DFT results

r²SCAN+rVV10 predicts that a free-standing (100) slab of tetragonal (P42/nmc) Hf$_{0.5}$Zr$_{0.5}$O$_2$ with 8 cation layers (orientation given for a 3.6 Å × 3.6 Å × 5.2 Å cell, alternating hafnium and zirconium planes, 2×1 lateral cell, bare surfaces) (remark: not checked against measurements; it may have no barrier to the lower form; only metastable) has a mean bond length of O bound to 1 cation (at the face with the higher vacuum level) of 1.75 Å, a mean Bader charge of O bound to 1 cation (at the face with the higher vacuum level) of -1.04 e, an average bond length of 2-fold coordinated O at the surface with the higher vacuum level of 2.06 Å, a mean atoms-in-molecules (AIM) charge per O atom bonded to 2 cations at the face whose vacuum level lies higher of -1.31 e, an average bond length of 3-fold coordinated O at the surface with the higher vacuum level of 2.11 Å and a mean atoms-in-molecules (AIM) charge per O atom bonded to 3 cations at the face whose vacuum level lies higher of -1.31 e.